DFT results

With rev-vdW-DF2, we obtain for the band of the Si-H stretch of SiH bonded to three Si (5 modes per cell) at the reacting site before the step Si-H* + Hf(NEtMe)4 → Si-Hf(NEtMe)3* + HNEtMe on fully H-covered Si(111) surface (one terminal H per first-layer Si) (in-plane cell area of 1.2 nm²) an intensity-weighted harmonic frequency ΣI_iω_i/ΣI_i of 2074 1/cm.